OH-covered β-Ga₂O₃(010) (terminal hydroxyl density 5.8 nm⁻², bridging hydroxyl density 5.8 nm⁻²), surface Ga atom (bonded to 5 O, and to O of the adsorbate; 1.8 Å below the adsorbate-free surface's top heavy atom) beside the adsorbed product of the step O-GaMe2* + H2O → O-GaMe(OH)* + CH4 (earlier: GaMe3 binds at O-H and loses Me as CH4), adsorbate coverage of 0.73 per nm² by r2SCAN on r2SCAN+rVV10 geometries (remark: the product may have lower forms) => Bader charge of Ga (ground state) 2.00 e, Bader charge of Ga (with the core hole, counting its charge) 2.41 e
4H-carborundum, boron-silicon pair (B_C–Si_C), 4H polytype, charge 0, spin 1/2, on the quasi-cubic site of C and the quasi-cubic site of C, about C1 symmetry, nucleus: Si with 4 C at 1.88 to 1.89 Å, 4.78 Å from the atom with the most spin by DD-PBE0 on HSE06 geometries => net spin on the atom (in its Voronoi cell) 0.011 electrons
non-crystalline In–Ga–Zn oxide with [In]:[Ga]:[Zn] = 5:1:6, In atom (bonded to 5 O and 1 H; to 5 O without the defect; 2.42 Å from the defect) at an O vacancy with one H 2.4 Å away (charge -1; as H on metal; the missing O was bonded to 1 In and 2 Zn; the metals nearest to the vacant site are Zn at 1.5 Å, Zn at 1.6 Å, In at 2.4 Å, Zn at 2.8 Å and Zn at 2.9 Å) by DFT-r2SCAN (remark: not checked against measurements; a learned potential made the glass; it may ionize in a larger cell; metals trap two of the electrons, and in HSE06 such forms are almost never as stable as charge +1; without the cell's charged background, about 0.2 eV higher per unit of positive charge; with the core hole its sign may differ) => initial-state In 1s binding-energy shift (relative to its element's mean in the defect-free film) 0.07 eV, initial-state In 1s binding-energy shift (relative to the same atom without the defect) 0.21 eV
substitutional Mg at the Si site 2.6 Å below the Si/Ti-terminated Ti₅Si₃(0001) surface by rev-vdW-DF2 (remark: this method missed its lab check on pure metals; run without spin, though it may be magnetic; reference state: run without spin, though it may be magnetic) => segregation energy (from the like site 5.1 Å deep, negative if this site is favored) -0.16 eV
hydroxylated m-HfO₂(1̄11) surface with terminal OH, bridging OH and H₂O coverages of 2.3, 2.3 and 2.3 nm⁻², N atom (in C8H26N4Zr; bonded to 2 C and Zr; one of 2 alike) of reacted Zr(NMe2)4 (turned into C8H26N4Zr (with H2 from the slab, on O)), adsorbate coverage of 0.76 per nm² by HSE06 ΔSCF on r2SCAN+rVV10 geometries (remark: its lab check passed, but had no case like this; other products may be lower) => core-level N 1s binding energy (from the vacuum level of the adsorbate-free surface, calibrated to one measured line) 403.54 eV
β-Si3N4(0001) with 6.0 NH2 and 6.0 NH per nm², reaction Si-N-H* + TaCl5 → Si-N-TaCl4* + HCl (next cycle's ligand exchange; following N-H* + SiCl4 → N-SiCl3* + HCl and then N-SiCl3* + NH3 → N-SiCl2(NH2)* + HCl and then N-SiCl2(NH2)* + NH3 → N-SiCl(NH2)2* + HCl and then N-SiCl(NH2)2* + NH3 → N-Si(NH2)3* + HCl; the grafted Si is bonded to one NH of the surface), 1.50 nm² cell by r2SCAN+rVV10 => theoretical gap of the thin slab with its surface states (before the step) 3.65 eV, theoretical gap of the thin slab with its surface states (after the step, with any gaseous product gone) 1.59 eV
Al[N(CH₃)₂]2 adsorbate on the Al-terminated Ni₂Al₃(101̄1) slab by rev-vdW-DF2 => shortest bond from adsorbate Al to surface Al 2.45 Å, shortest bond from adsorbate Al to surface Ni 2.69 Å, shortest bond from adsorbate N to surface Al 2.09 Å, Al-N bond length within the adsorbate 1.94 Å, C-N bond length within the adsorbate 1.48 Å
C on Ga's site with added H near the interface of Si3N4 on the polar faces of GaN, 0.5 Å from the Si₃N₄/Ga-face GaN(0001) interface (interface 1), on the GaN side by HISS (remark: one site in one model; not checked against measurements) => binding energy (positive if bound) relative to a free H atom (Fermi level at the VBM of GaN) 5.64 eV, binding energy (positive if bound) relative to a free H atom (Fermi level at mid-gap of GaN) 3.61 eV
solid In2(C2H6NO)2(Et)4 (C2H6NO has SMILES NCC[O-]), molecular crystal, space group P21/c, 2 formula units per primitive cell, hypothetical packing copied from the Al analogue by r2SCAN-D4//rev-vdW-DF2 (remark: the same calculation in rev-vdW-DF2 missed its lab check on differences between like compounds; melting and decomposition are ignored; this method overstates metal-organics' vapor pressures, on average over tenfold) => log10 of the vapor pressure in Pa (25 °C) -2.5, log10 of the vapor pressure in Pa (75 °C) 0.4, log10 of the vapor pressure in Pa (125 °C) 2.6, log10 of the vapor pressure in Pa (175 °C) 4.2, sublimation temperature at a vapor pressure of 1 Torr 387 K
interstitially incorporated O₂ molecule in underdense amorphous InGaZnO₄ (density 5.24 g cm⁻³), average over sites adjacent to voids by HSE06 + transition-state theory with r2SCAN prefactors (remark: a learned potential made the glass; not checked against measurements; only 4 of 8 sites gave a value; it may sooner change its charge at most sites; a lower hop is often missed; one hop doesn't show how mobile it is) => log10 of the lowest-barrier hop's rate per second (charge 0, O2 moves to another place, at 100 °C) -16.7, log10 of the lowest-barrier hop's rate per second (charge 0, O2 moves to another place, at 250 °C) -8.8, log10 of the lowest-barrier hop's rate per second (charge 0, O2 moves to another place, at 400 °C) -4.5
bare Cu(111), N atom (bonded to 2 C and Ge; N-C 1.44 to 1.45 Å, N-Ge 1.82 Å; one of 2 alike) of intact adsorbed Ge(NMe2)4, coverage 1.14 per nm² by r2SCAN ΔSCF on r2SCAN+rVV10 geometries (remark: not checked against measurements; the hole is probably overscreened in this small cell) => core-level N 1s binding-energy shift (relative to N bonded to 2 C and Ge in gaseous Ge(NMe2)4, after adding the adsorbate-free surface's work function) 0.63 eV, final-state (screening) part of the N 1s shift (relative to N bonded to 2 C and Ge in gaseous Ge(NMe2)4, after adding the adsorbate-free surface's work function) -1.42 eV
ZrO₂ (polar orthorhombic Pca2₁) doped with In on 6.25% of the cation sublattice and charge-balanced by vacancies on 1.56% of O sites, Zr₃₀In₂O₆₃ SQS (one configuration), (111) film strained biaxially by 0%, collective polarization reversal, anions crossing the cation planes, Pbcm-mediated by DFT-r2SCAN (remark: not checked against measurements) => switching barrier 158.1 meV per formula unit, energy of the reversed state relative to the start, with the dopants left in place 11.0 meV per formula unit, spontaneous polarization (half the charge switched along c) 68.5 μC/cm²
Cu3Al (Pmmn), free-standing 0.89 nm thick (001) film, with the a axis shorter than b, 8 atomic layers, both faces Al/Cu-terminated and cut 0.77 Å above the next Cu layer, 300 K, current along [100] by DFT-r2SCAN (remark: not checked against measurements) => ballistic conductance per width (Fermi level shifted by -0.2 eV) 10.2 G₀/nm, ballistic conductance per width (Fermi level shifted by -0.1 eV) 9.57 G₀/nm, ballistic conductance per width (Fermi level shifted by +0.1 eV) 9.13 G₀/nm, ballistic conductance per width (Fermi level shifted by +0.2 eV) 9.29 G₀/nm
tetragonal strontium titanium oxide, mercury dopant on a titanium site, overall spin moment 0 μB when the defect charge is +2, 1 μB when it is +1 by HISS (remark: one charge is never the lowest (negative U); depends on the cell's size; may include a distortion of the host itself; such values missed their lab check) => emission width at 0 K (electron capture at charge +2) 0.70 eV
reaction AlH(CH3)2* → Al(CH3)2* + H* on Al-terminated θ-CuAl2(001) precovered with 2.2 dmap per nm², 1.83 nm² cell, dmap: 1-dimethylamino-2-propoxide by rev-vdW-DF2 (remark: this method puts whole depositions too far uphill; the layer rearranges into a higher form than its reference, and a lower one may exist; the surface itself rearranges) => reaction energy (each species adsorbed separately) 0.13 eV
amorphous In-Zn oxide (In:Zn = 5:1), O atom (bonded to 4 In; 2.99 Å from the defect) at an O vacancy holding two H (charge 0; as two H on metals; the missing O was bonded to 3 In; nearest metals In at 2.0 Å, In at 2.3 Å, In at 2.5 Å, Zn at 2.9 Å and In at 3.4 Å) by HSE06 on r2SCAN geometries (remark: such values missed their lab check; a learned potential made the glass) => quadrupole coupling C_Q of ¹⁷O 1.85 MHz
h-La₂O₃(0001), bare, etch step *LaBr + *O + HBr(g) → *LaBr-Br + *O-H (HBr splitting its H-Br bond; once the site has reacted with 1 HBr), periodic slab with a lateral area of 1.20 nm² by HSE06-D3(BJ)//r2SCAN+rVV10 (remark: not checked against measurements; other bonds change too) => reaction energy (from the separated reactants to the product, at the best site found) -2.06 eV
Zr monomer on bare TaC(100) by transition-state theory on rev-vdW-DF2 with r2SCAN+rVV10's prefactor (remark: the same calculation in r2SCAN+rVV10 missed its lab check on barriers; only a scale, as the barrier is under 3 kT) => rate per path of hopping in the easiest direction (250 °C) 9.6e+10 s⁻¹, rate per path of hopping in the easiest direction (400 °C) 1.7e+11 s⁻¹
amorphous In-Ga-Zn oxide (In:Ga:Zn = 2:3:1), O atom (bonded to 1 In and 2 Ga at 1.83 to 2.06 Å), defect-free, quenched sample 3 by HSE06 on r2SCAN geometries (remark: such values missed their lab check; a learned potential made the glass) => quadrupole coupling C_Q of ¹⁷O 5.37 MHz
cubic indium monophosphide (F4̄3m), tin-vacancy pair (Sn_In–V_P), charge +1, spin 1/2, about Cs symmetry, nucleus: In with 4 P at 2.55 to 2.57 Å, 7.27 Å from the atom with the most spin, mean of 2 alike by r2SCAN on HSE06 geometries (remark: this charge is never the stable one; the isotropic part lacks core polarization; in a test radical the isotropic part was over 25% off the all-electron value) => isotropic ¹¹⁵In hyperfine coupling a 89.7 MHz, axial ¹¹⁵In hyperfine coupling b (A∥ = a + 2b) 4.86 MHz
α-cristobalite SiO2(101) with 4.9 single silanols per nm², band of the rock of CH3 bonded to N (the 3rd highest in wavenumber of 4 such; 5 modes per cell) at the reacting site after the step O-SiMe3* + SiH(NMe2)3 → O-SiH(NMe2)2* + SiMe3(NMe2) (earlier: SiMe3(NMe2) binds at O-H and loses NMe2 as HNMe2), 1.6 nm² cell by rev-vdW-DF2 (remark: not checked against measurements; the product may have lower forms) => infrared intensity (per cell, field normal to the surface) 120 km/mol
(Mg, W)-codoped GaN in the rocksalt structure (25% and 8.33% of cation sites, respectively), relaxed lattice parameters and positions (zero stress), one Ga₃₂Mg₁₂W₄N₄₈ SQS, no configurational averaging by DFT-PBEsol (remark: the same calculation in r2SCAN+rVV10 missed its lab check) => energy relative to the wurtzite phase 365.6 meV per formula unit
diffusion of the interstitial H along the Σ5 (310)[001] symmetric tilt grain boundary in CsCl-type RuAl by DFT-r2SCAN (remark: not checked against measurements) => migration barrier (along [001]) 0.37 eV, migration barrier (along [1-30]) 0.73 eV, migration barrier in the easiest direction minus the bulk's 0.18 eV, migration barrier in the easiest direction minus the bulk's, plus the segregation energy -0.27 eV
clean (11̄02) face of α-phase Al₂O₃, etch step CH3Cl(g) → CH3 (on 1 O) + Cl (on 1 Al) (CH3Cl breaking its C-Cl bond), periodic slab with a lateral area of 1.22 nm² by transition-state theory on r2SCAN+rVV10 (remark: not checked against measurements) => log10 of the rate of crossing the barrier in s⁻¹ (from the gas at 1 Torr, per free site, 250 °C) -6.0, log10 of the rate of crossing the barrier in s⁻¹ (from the gas at 1 Torr, per free site, 600 °C) -2.7, log10 of the rate constant of crossing the barrier in s⁻¹ (from the adsorbed state, 25 °C) -13.8, log10 of the rate constant of crossing the barrier in s⁻¹ (from the adsorbed state, 250 °C) -2.5, log10 of the rate constant of crossing the barrier in s⁻¹ (from the adsorbed state, 600 °C) 3.5